Computed values

| Crystal | Space group | System | Theory | Result |
|---|---|---|---|---|
| MnFe2Pt2Ni5 | #99 | gallium on the nickel site (site 5 of 5), 10% Ga-doped | DFT-r2SCAN | density of states within about 0.4 eV of the Fermi level 0.784 states/eV per atom; spin polarisation near the Fermi level -53.87 %; net spin moment of the cell 26.16 μB; largest spin moment on one atom 3.573 μB |
| TiAl3 | #139 | - | HISS | density of states within about 0.4 eV of the Fermi level 0.275 states/eV per atom |
| YAgAl | #157 | lead on the silver site (next to 6 Al and 3 Y), 1 of 9 replaced | DFT-r2SCAN | density of states within about 0.4 eV of the Fermi level 0.444 states/eV per atom |
| Y2Ni4CuP3 | #115 | neutral yttrium on the copper site, supercell of 40 atoms | TASK | density of states within about 0.4 eV of the Fermi level 0.451 states/eV per atom |
| Mo5CuAl2 | #115 | neutral vacancy on the molybdenum sublattice (next to 4 Al, 2 Cu and 8 Mo), supercell of 32 atoms | BEEF-vdW | density of states within about 0.4 eV of the Fermi level 0.655 states/eV per atom |
| CaRhP | #198 | - | DFT-PBEsol | density of states within about 0.4 eV of the Fermi level 0.306 states/eV per atom; shear modulus (Hill average) 19.34 GPa; Young's modulus (Hill average) 54.55 GPa; elastic constant C11 110.2 GPa; elastic constant C12 97.09 GPa; elastic constant C44 38.27 GPa |
| Ta2FeIr2NiZn2 | P-4m2 | In substituting for Zn, 1 in 8 | DFT-PBEsol | density of states within about 0.4 eV of the Fermi level 0.481 states/eV per atom; net spin moment of the cell 0.022 μB |
| MgAg3In3 | #148 | - | r2SCAN+SOC | density of states within about 0.4 eV of the Fermi level 0.256 states/eV per atom |
| TiCuAl6 | #65 | - | r2SCAN+rVV10 | density of states within about 0.4 eV of the Fermi level 0.323 states/eV per atom |
| Ni3Cu2Al | P-3 | - | optB88-vdW | density of states within about 0.4 eV of the Fermi level 0.873 states/eV per atom |
| Y4SbAsSe2 | #10 | tungsten on the antimony site, 1 of 4 replaced | DFT-r2SCAN | density of states within about 0.4 eV of the Fermi level 0.412 states/eV per atom |
| LaYNi4Ga2 | #187 | - | DFT-HSE06 | density of states within about 0.4 eV of the Fermi level 0.447 states/eV per atom |
| ordered Sn0.125Ge0.75Si0.125 | #146 | - | LAK | density of states within about 0.4 eV of the Fermi level 0.086 states/eV per atom |
| Ba4Sb3 | #220 | neutral vacancy on the barium sublattice, supercell of 28 atoms | rSCAN | density of states within about 0.4 eV of the Fermi level 0.998 states/eV per atom |
| WTi8CrC10 | #12 | neutral chromium on the titanium site (site 3 of 4), supercell of 40 atoms | DFT-HSE06 | density of states within about 0.4 eV of the Fermi level 0.141 states/eV per atom; spin polarisation near the Fermi level 8.60 %; net spin moment of the cell 7.747 μB; largest spin moment on one atom 2.450 μB |
| Sc4Pt2AgZn | #166 | neutral scandium on the platinum site, supercell of 32 atoms | DFT-r2SCAN | density of states within about 0.4 eV of the Fermi level 0.710 states/eV per atom |